Task: estimate the DFT (r2SCAN) result for interstitial Ag (Ag_i) in zinc-blende GaAs (F-43m) (charge +1, atom: Ga with 4 As at 2.40 to 2.54 Å and 1 Ag at 2.62 Å, 2.6 Å from the defect).
Answer: net Bader charge on Ga in the ground state 0.63 e and Δq_Bader(Ga) relative to the pristine bulk -0.04 e

Q: What does r²SCAN on r²SCAN+rVV10 geometries give for a surface Ga atom (bonded to 5 O, and to Cl of the adsorbate; 1.7 Å below the adsorbate-free surface's top heavy atom) beside reacted HCl (split into Cl (on Ga) and H (on O)) on OH-terminated β-Ga2O3(010) with 5.8 terminal and 5.8 bridging hydroxyls per nm² (surface coverage 0.73 nm⁻²) (remark: other products may be lower)?
A: The Ga Bader charge (ground state) is 1.95 e and the Bader charge on Ga in the core-hole state, including the charge of the hole is 2.33 e.